Y₂Ni₈SiGe (Immm), (001) plane strained biaxially by +1%
functional: PET-MAD-S 1.6 (machine-learned potential)
strain energy E_s: 2.262 meV per atom
mean in-plane stress (negative in compression): 2.685 GPa

In₂Ga₂BAs₅ (Cm), [100] axis strained uniaxially by -1%
functional: MACE-MPA-0 (machine-learned potential)
strain energy E_s: 0.681 meV per atom
axial stress under uniaxial loading (tensile positive): -0.922 GPa

Al₄Se₄TeS (Pmm2), (100) plane strained biaxially by -3%
functional: r2SCAN
strain energy E_s: 11.32 meV per atom
mean in-plane stress (negative in compression): -2.204 GPa

Ba₆MoWO₁₂ (barium molybdenum tungsten oxide) (R3̄), (101̄0) plane strained biaxially by -2%
functional: PBEsol
remark: doubtful: two programs disagree under PBEsol
strain energy E_s: 5.749 meV per atom

Nb₃TaVN₅ (niobium tantalum vanadium nitride) (Cm), (001) plane strained biaxially by +2%
functional: PET-OMAD-S (machine-learned potential)
strain energy E_s: 14.72 meV per atom
mean in-plane stress (negative in compression): 11.21 GPa

Mg4La4N4SO3 (Cm), +1.5% biaxial strain in the (001) plane
functional: PBEsol
strain energy E_s: 2.000 meV per atom
mean in-plane stress (negative in compression): 1.277 GPa

CeRu₂CP (Cmcm), (001) plane strained biaxially by +2.25%
functional: r2SCAN
strain energy E_s: 15.32 meV per atom
mean in-plane stress (negative in compression): 7.175 GPa

Y₂Ru₂O₇ pyrochlore, (001) plane strained biaxially by -2%
functional: PBEsol
remark: doubtful
strain energy E_s: 10.36 meV per atom
mean in-plane stress (negative in compression): -6.956 GPa

cadmoselite (CdSe), [11̄00] axis strained uniaxially by -2.4%
functional: Stillinger-Weber (force field)
strain energy E_s: 4.124 meV per atom
axial stress under uniaxial loading (tensile positive): -1.980 GPa

Fe2Si (P-3m1), +1.6% uniaxial strain along [0001], other dimensions held
functional: SevenNet-l3i5 (machine-learned potential)
strain energy E_s: 3.311 meV per atom
axial stress under uniaxial loading (tensile positive): 5.997 GPa

Cu₂CdGeSe₂Te₂ (Fmm2), -2.4% strain along [100], no Poisson relaxation
functional: PET-OMat-S (machine-learned potential)
strain energy E_s: 4.199 meV per atom
axial stress under uniaxial loading (tensile positive): -2.107 GPa

TiNi2Ga (P4/mmm), -0.8% biaxial strain in the (001) plane
functional: PET-OMat-S (machine-learned potential)
strain energy E_s: 0.700 meV per atom
mean in-plane stress (negative in compression): -1.073 GPa